Calculated properties

| formula | symmetry | method | remark | highest optical phonon frequency at Γ [cm-1] |
|---|---|---|---|---|
| SnTe2Zn | No. 160 | MACE-MPA-0+D3(BJ) (machine-learned potential) | without LO-TO splitting | 190 |